{"compound": "LaIrCN", "space_group": "P4/nmm", "method": "r²SCAN", "reflectance (450 nm) [%]": 41, "reflectance (550 nm) [%]": 33, "reflectance (633 nm) [%]": 28, "reflectance (650 nm) [%]": 27}
{"compound": "L12 TiIr3", "method": "r²SCAN", "reflectance (450 nm) [%]": 67, "reflectance (550 nm) [%]": 61, "reflectance (633 nm) [%]": 58, "reflectance (650 nm) [%]": 56}
{"compound": "In2SnBi intermetallic", "space_group": "#99", "method": "r2SCAN+rVV10", "reflectance (450 nm) [%]": 86, "reflectance (550 nm) [%]": 84, "reflectance (633 nm) [%]": 82, "reflectance (650 nm) [%]": 83}
{"compound": "Nb3WMo intermetallic", "space_group": "#12", "method": "r²SCAN", "reflectance (450 nm) [%]": 58, "reflectance (550 nm) [%]": 57, "reflectance (633 nm) [%]": 60, "reflectance (650 nm) [%]": 60}